| Crystal | Symmetry | Case | Theory | Remark | Result |
|---|---|---|---|---|---|
| (11-20) face of 4H-SiC, initially bare, after uptake of 22.4 H per square nanometre | - | 1.07 nm² slab cell | r2SCAN+rVV10 | a rebuilt layer, which a real surface needn't reach | q_Si from Bader analysis before modification, averaged over surface Si that will bond to 1 added H 2.75 e; post-modification mean Bader charge of surface Si bound to 1 added H 2.89 e; pre-modification average Si–C back-bond distance (bonds that remain unbroken) at surface Si sites that bind 1 added H 1.794 Å; average length of the unbroken Si–C back bonds after surface modification, for surface Si atoms with 1 added H attached 1.865 Å |
| bare (001) face of tetragonal W2N adopting the β-Mo2N structure | - | ordered monolayer of the phosphonic acid C12H27O3P (R-PO(OH)2 → RPO3H* + ½ H2, R = dodecyl), 3.64 molecules/nm², 2 per cell | optB88-vdW on rev-vdW-DF2 geometries | not checked against measurements; the uncoated surface has a lower, rebuilt form | reaction energy per molecule relative to the uncoated surface and gas-phase molecules (negative = favorable) -4.87 eV |
| wurtzite Zn0.67Mg0.33O with S on 8.33% of the anion sites | - | stress-free, one quasi-random Zn32Mg16O44S4 cell | r2SCAN+rVV10 | - | Bader charge of Zn (average) 1.24 e; Bader charge of Mg (average) 1.74 e; Bader charge of S (average) -1.02 e; Bader charge of O (average) -1.44 e |
| a-Ga-Zn-O (cation ratio Ga:Zn = 1:5) | - | O atom (bonded to 1 Ga and 3 Zn; 2.66 Å from the defect) at an O vacancy holding two H (charge 0; as two H on metals; the missing O was bonded to 1 Ga and 3 Zn; nearest metals Ga at 1.6 Å, Zn at 2.1 Å, Zn at 2.2 Å, Zn at 3.0 Å and Zn at 3.5 Å) | LAK on r2SCAN geometries | such values missed their lab check; a learned potential made the glass; includes a lasting rearrangement of the glass | NQCC C_Q for ¹⁷O -2.41 MHz |
| the reaction Al(Me-amd)Cl2* → AlCl2* + Me-amd* on Al-terminated NiAl(100) | - | Me-amd: N,N'-dimethylacetamidinate | harmonic transition-state theory on RPBE//rev-vdW-DF2 | a lower minimum than the products' lies just after the saddle | log10 of the site-normalized backward rate constant in s⁻¹ at unit coverages, 300 °C 9.3 |
| a free-standing (001) film of 6 cation layers cut from monoclinic (P21/c) ZrO2 | - | 2×1 cell, bare, doped with 2 Ga for Zr and 1 O vacancy per 54 Å² cell, dopants in the second cation layer | PBEsol on r2SCAN+rVV10 geometries | not checked against measurements; the doped film is only metastable | dopant solution energy per Ga atom, β-Ga2O3 consumed and monoclinic ZrO2 released 0.622 eV per Ga; change in vacuum-level offset upon doping (face nearer the dopants minus far face) 0.33 eV |
| a-In-Zn-O (cation ratio In:Zn = 2:1) | - | 11 non-hydroxyl O atoms (those within 4 Å of the defect) at interstitial H (charge +1; as a hydroxyl; nearest metals Zn at 2.4 Å, In at 2.8 Å, In at 2.8 Å, In at 2.9 Å and In at 3.2 Å) | r²SCAN | not checked against measurements; a learned potential made the glass; without the cell's charged background, about 0.2 eV higher per unit of positive charge | initial-state contribution to the mean oxygen 1s binding-energy shift from the same atoms in the absence of the defect 0.08 eV |
| gas-phase protonolysis of the Rh–Cp bond in CpRh(C2H4)2 by CH3SH, giving Rh(C2H4)2(CH3S) + CpH | - | - | ωB97X-D3(BJ) | - | length of the new rhodium–sulfur bond in the first reaction product 2.24 Å; Rh-S Mayer BO (bond formed, product 1) 0.86; charge on Rh in the first product from Hirshfeld population analysis 0.28 e; new H–C bond length in the second product 1.11 Å; Mayer bond order of the new H-C bond in the second product 0.92 |
| Si | Fd-3m | interstitial H in the core of the full 60° dislocation, Burgers vector 1/2⟨110⟩, line along ⟨110⟩, glide plane (111), core structure: glide set, with a 5/7 ring and its core atoms paired along the line, one defect per 15.4 Å of line | r²SCAN | - | dNN(H) at the dislocation core, q = 0 1.50 Å; Löwdin charge on H at the dislocation core in charge state 0 -0.09 e; Hirshfeld μ(H), core site, charge state 0 0.01 Bohr magnetons; distance r from the core center, most stable site, charge state 0 0.3 Å; excess Voronoi cell volume in the defect-free core at its preferred segregation site (charge state 0) 3.1 % |
| pristine (10-10)-oriented slab of wurtzite-phase ZnO | - | C atom (in C2H6N; bonded to 3 H and N; one of 2 alike) of the adsorbed product of the step SiH(NMe2)3 → SiH(NMe2)2* + NMe2*, θ = 0.75 nm⁻² | PBEsol ΔSCF on r2SCAN+rVV10 geometries | not checked against measurements; the product may have lower forms | C 1s core-level shift (CLS) referenced to C with 3 H and one N as bonded neighbors in the free tris(dimethylamino)silane (3DMAS) molecule -0.99 eV |
| TiN(111) with a full next-N-site layer of O, one in three of them bearing H | - | band of the antisymmetric Ti-O stretch of OH bonded to three Ti (mixed with the antisymmetric Ti-O stretch of O bonded to Mo and three Ti; 5 modes per cell) at the reacting site after the step O-H* + MoO2Cl2 → O-MoO2Cl* + HCl, 0.9 nm² per periodic cell | GGA-PBEsol | an idealized termination; the product may have lower forms | average length of the stretching bonds 2.110 Å |
| elementary step SiHBr3* → SiHBr2* + Br* on Si-terminated MoSi2(10-11) (hexagonal phase) | - | - | RPBE//rev-vdW-DF2 | not checked against measurements; the surface itself rearranges; a bond is so stretched that an adsorbate may be little more than its pieces | ΔE of reaction with adsorbates at infinite separation -0.55 eV |
| amorphous InGaZnO4 with 6.9 OH per nm² | - | band of the bend of OH bonded to In and Zr (the highest in wavenumber of 3 such; one mode per cell) at the reacting site after the step O-ZrCl3* + H2O → O-ZrCl2(OH)* + HCl (earlier: ZrCl4 binds at O-H and loses Cl as HCl), 1.2 nm² cell | r2SCAN+rVV10 | such values missed their lab check in r2SCAN+rVV10; one small patch, and a learned potential made the glass; other bonds also changed, which the equation doesn't show; the product may have lower forms | wave number (harmonic) 1103 cm⁻¹; harmonic frequency ω of the deuterated analog (D for H) 796 cm⁻¹ |
| β-Si3N4 | P63/m | V on Si's site, charge +1, no free-carrier scattering, 1e20 defects/cm³, 300 K, relaxation-time approximation | r2SCAN + T-matrix and Boltzmann transport | this method missed its lab check on dopants that give free carriers; the defect's scattering is probably a little low; this method makes the pure crystal's conductivity far too high | vibrational frequency below which modes carry 50% of the phonon heat flux 3.6 THz; mean free path below which phonons carry 50% of the heat 370 nm |
| C1 Ti1 | Fm-3m | oxygen hopping between interstitial positions, host C pushed off its site and replaced by O in the relaxed initial state | RPBE on rescaled r2SCAN geometries | not checked against measurements; a lower path may have been missed | activation barrier for 3D migration neglecting zero-point vibrational energy 4.16 eV; energy barrier to diffusion in 3D with zero-point vibrational energy from r2SCAN 4.15 eV |
| α-cristobalite SiO2(101) with 4.9 single Si-OH groups per nm² | - | etch step (*O)3SiF + HF(g) + H2O(g) → (*O)2SiF2 + *OH + H2O(g) (HF breaking the Si-O back bond, with H2O as the proton's relay; biaxially strained by +4%), 1.76 nm² slab cell | ωB97M-V//r2SCAN+rVV10 | r2SCAN+rVV10 missed its lab check on barriers | energy barrier from the adsorbed state 0.99 eV; saddle-point energy relative to the separated reactants -0.26 eV; reverse barrier from the adsorbed products 0.68 eV; maximum energy climb along the path through desorption, from any state to a later one 0.99 eV |
| amorphous Ta2O5 with 4.7 OH groups/nm² | - | N atom (in C5H16NSi, which has no bond to the surface; bonded to H, 2 C and Si; donating an H bond to O) of reacted SiMe3(NMe2) (turned into C5H16NSi (with H from the slab, with no bond to the surface)), θ = 0.79 nm⁻² | HSE06 ΔSCF on r2SCAN+rVV10 geometries | not checked against measurements; one small patch, and a learned potential made the glass; the surface is metastable, as it has a lower form; other products may be lower | EB(N 1s) − EB(N 1s of N bonded to 2 C and one Si in SiMe3(NMe2) gas) 2.17 eV |
| V_Ga near the Al2SiO5/(0001)-oriented GaN interface | - | depth 6.1 Å in GaN, interface 1 = Ga-polar (0001) GaN meeting Al2SiO5, 4 N nearest neighbours | HISS | one site in one model; shallow levels aren't counted; the defect moves or rebonds away from this site; a broken-symmetry spin state | equilibrium trap charge state with the Fermi level at Ev of GaN 4 e; stable charge state for the Fermi level at the GaN conduction band minimum -3 e |
| a-SiOₓ (x = 1.75, Si40O70 model) | - | reaction Si-O + HCl → Si-Cl + H-O of one molecule with one Si-O bond, at one 1.65 Å bond picked for a low transition state, with the attacked Si bonded to 3 O and 1 Si, and the leaving O to 2 Si at an angle of 135° to the bond, with the molecule beside it, before it reacts | r2SCAN+rVV10 | the glass is a bond-switching model | q_Bader(attacked Si) 2.44 e; Bader charge on the leaving O atom -1.64 e; net Bader charge on the reacting molecule's Cl -0.38 e; AIM charge on the hydrogen atom being transferred 0.37 e |
| gas-phase silylation reaction SiH2I2 + SiHCl3 → SiHI2SiCl3 + H2 | - | - | r2SCAN-D4//ωB97X-D3(BJ) | not checked against measurements | enthalpic barrier at 298 K from infinitely separated reactants along the singlet reaction path 246.3 kJ mol⁻¹ |
| gaseous Cr(C6H6)(CO) | - | name: (benzene)(carbonyl)chromium | ωB97M-V//ωB97X-D3(BJ) | not checked against measurements; a ground state's spin is unsure; spin-contaminated | adiabatic EA 0.16 eV |
| Ge1 Te1 | R3m | polar rhombohedral phase, uniaxial tensile stress along [2-1-13], lateral stresses relaxed | GGA-PBEsol | not checked against measurements; the functionals may not fail in the same way | engineering strain corresponding to the ideal tensile strength 15 % |
| HfC | Fm-3m | Fe migration by the vacancy mechanism, on Hf's site, paired with a vacancy of Hf | RPBE on r2SCAN geometries | not checked against measurements; a lower path may be missing; activation energies built on it missed their lab check | Em (3D) 3.99 eV; peak energy of the highest impurity–vacancy exchange step, measured from the most strongly bound impurity–vacancy pair 3.99 eV |
| the aqueous cleavage of the Si-Si bond of Si(OH)-Si at a corner of a ten-atom cage cut from silicon and capped with H, as on a (111) face (a cluster model of silicon) by HF2⁻ with NH4⁺ | - | 3 further explicit waters, etchant at 1 mol/L, its parts already together, associative path | ωB97M-V/SMD//B3LYP-D4 | this method missed its lab check | gas-phase electronic energy term in the Gibbs free energy barrier ΔG‡ at 25 °C 22.2 kJ mol⁻¹; continuum solvation component of the Gibbs free energy barrier at 25 °C 5.2 kJ mol⁻¹; zero-point vibrational energy (ZPVE) contribution to the Gibbs energy of activation at 25 °C -6.3 kJ mol⁻¹; thermal enthalpy contribution to ΔG‡ at 25 °C -0.4 kJ mol⁻¹; contribution of the entropy of activation to ΔG‡ at 25 °C (−TΔS‡) 54.8 kJ mol⁻¹ |